{"compound": "Li3Ag3Sn2", "space_group": "R3m", "method": "r2SCAN", "shear modulus [GPa]": 19, "elastic modulus [GPa]": 51}
{"compound": "CuSbS3", "space_group": "R-3", "method": "r2SCAN+rVV10", "shear modulus [GPa]": 23, "elastic modulus [GPa]": 58}
{"compound": "wurtzite MnO", "space_group": "P63mc", "method": "r2SCAN+U", "shear modulus [GPa]": 26, "elastic modulus [GPa]": 72, "expt.": "MnO (Fm-3m): Young's modulus 176 GPa (polycrystal, 298 K); MnO (manganosite, Fm-3m): shear modulus 68.1 GPa (298 K)"}
{"compound": "zinc pyroarsenate", "space_group": "C2/m", "method": "r2SCAN", "shear modulus [GPa]": 23, "elastic modulus [GPa]": 66}
{"compound": "calcium metasilicate", "space_group": "C2/c", "method": "r2SCAN", "shear modulus [GPa]": 44, "elastic modulus [GPa]": 112}
{"compound": "lanthanum zinc telluride La4ZnTe3", "space_group": "Pm-3m", "method": "r2SCAN+rVV10", "shear modulus [GPa]": 29, "elastic modulus [GPa]": 74}
{"compound": "orthorhombic LaYO3", "space_group": "Pnma", "method": "r2SCAN", "shear modulus [GPa]": 65, "elastic modulus [GPa]": 170}
{"compound": "lithium zinc germanate", "space_group": "Pc", "method": "r2SCAN", "shear modulus [GPa]": 45, "elastic modulus [GPa]": 117}